crystal & case & theory & remark & result \\
\hline
amorphous Si$_{3}$N$_{4}$ slab bearing 4.3 NH$_{2}$ and 4.3 NH per square nanometer of surface & band of the antisymmetric Si-C stretch of CH3 bonded to Si (mixed with the rock of CH3 bonded to Si; the lower in wavenumber of 2 such; 2 modes per cell) at the reacting site after the step N-H* + SiMe3(NMe2) → N-SiMe3* + HNMe2, in-plane cell area of 1.2 nm² & DFT (PBEsol) & such values missed their lab check in r2SCAN+rVV10; one small patch, and a learned potential made the glass; the product may have lower forms & harmonic wavenumber (intensity-weighted mean) 659 cm-1 \\
(0001) face of 4H-SiC with each surface silicon capped by a single hydrogen atom & band of the antisymmetric Hf-N stretch of N bonded to two C and Hf (mixed with the rock of CH3 bonded to N; symmetric N-C stretch of CH3 bonded to N; 2 modes per cell) at the reacting site after the step Si-H* + Hf(NMe2)4 → Si-Hf(NMe2)3* + HNMe2, in-plane cell area of 1.0 nm² & DFT (PBEsol) & the product may have lower forms & harmonic wavenumber (intensity-weighted mean) 530 cm-1 \\
α-quartz SiO2(10-10) with 7.6 vicinal silanols per nm² & band of the rock of CH3 bonded to Si (the highest in wavenumber of 3 such; 3 modes per cell) at the reacting site after the step O-H* + SiMe3(NMe2) → O-SiMe3* + HNMe2, 1.3 nm² cell & DFT (PBEsol) & such values missed their lab check in r2SCAN+rVV10; the product may have lower forms & harmonic wavenumber (intensity-weighted mean) 837 cm-1 \\
amorphous InGaZnO$_{4}$ with a surface OH density of 6.9 nm⁻² & band of the antisymmetric deformation of CH3 bonded to Ga (4 modes per cell) at the reacting site before the step O-GaMe2* + H2O → O-GaMe(OH)* + CH4 (earlier: GaMe3 binds at O-H and loses Me as CH4), in-plane cell area of 1.2 nm² & rev-vdW-DF2 & such values missed their lab check in r2SCAN+rVV10; one small patch, and a learned potential made the glass & harmonic wavenumber (intensity-weighted mean) 1403 cm-1 \\
amorphous HfO$_{2}$ with a surface OH density of 6.7 nm⁻² & band of the bend of OH bonded to two Hf (the 5th highest in wavenumber of 6 such; one mode per cell), in-plane cell area of 1.2 nm² & r2SCAN+rVV10 & such values missed their lab check in r2SCAN+rVV10; one small patch, and a learned potential made the glass & harmonic wavenumber 661 cm-1; harmonic wavenumber with D in place of H 510 cm-1 \\
Ge(100)-(2×1), with one SH and one H on each dimer, and every SH on the same side of the row & band of the Ge-S stretch of S bonded to Ge and Hf (mixed with the Hf-S stretch of S bonded to Ge and Hf; one mode per cell) at the reacting site after the step S-H* + Hf(NMe2)4 → S-Hf(NMe2)3* + HNMe2, 1.3 nm² cell & r2SCAN+rVV10 & the product may have lower forms & harmonic wavenumber 407 cm-1; harmonic wavenumber with D in place of H 406 cm-1 \\
clean (0001) face of α-phase Al$_{2}$O$_{3}$ & band of the Mo-O stretch of O bonded to two Al and Mo (mixed with the Al-O stretch of O bonded to two Al and Mo; one mode per cell) at the reacting site after the step MoCl5 → MoCl4* + Cl*, in-plane cell area of 1.4 nm² & rev-vdW-DF2 & such values missed their lab check in r2SCAN+rVV10; the product may have lower forms & harmonic wavenumber 746 cm-1 \\
Ga1 N1 & silicon substituting for gallium next to cadmium substituting for gallium, charge 0, C1 symmetry, local vibrational mode: the highest of 10 found about its light atoms, mainly a stretch of N-Si & r2SCAN meta-GGA & the defect has a further local mode, which wasn't calculated & harmonic wavenumber 862 cm-1; harmonic wavenumber (³⁰Si in place of ²⁸Si at the defect's Si) 855 cm-1; harmonic wavenumber (¹⁵N in place of ¹⁴N at an N 1.73 Å from the defect's Si) 842 cm-1 \\
bare W(110) & band of the antisymmetric W-O stretch of O bonded to three W (2 modes per cell) at the reacting site after the step MoO2Cl2 → MoOCl2* + O*, 1.1 nm² cell & rev-vdW-DF2 & such values missed their lab check in r2SCAN+rVV10; the product may have lower forms & harmonic wavenumber (intensity-weighted mean) 372 cm-1 \\
Ir(111), with a quarter layer of O in fcc hollows (2×2) & band of the rock of CH2 bonded to two C (mixed with the rock of CH3 bonded to C; the lower in wavenumber of 2 such; one mode per cell) at the reacting site after the step Ru(EtCp)2 → C14H17Ru* + H* (Ru(EtCp)2 dissociates at a C-H bond of an ethyl's CH3), 1.0 nm² cell & rev-vdW-DF2 & such values missed their lab check in r2SCAN+rVV10; the product may have lower forms & harmonic wavenumber 765 cm-1 \\
2H-WSe$_{2}$ & hydrogen interstitial next to chlorine substituting for selenium, 2H polytype, at the measured lattice, charge -1, Cs symmetry, local vibrational mode: the highest of 3 & RPBE & - & harmonic wavenumber 1404 cm-1 \\
bare Rh(111) & band of the antisymmetric deformation of CH3 bonded to N (the higher in wavenumber of 2 such; 2 modes per cell) at the reacting site after the step SiMe3(NMe2) → SiMe3* + NMe2*, 1.0 nm² cell & rev-vdW-DF2 & such values missed their lab check in r2SCAN+rVV10; the product may have lower forms & harmonic wavenumber (intensity-weighted mean) 1426 cm-1 \\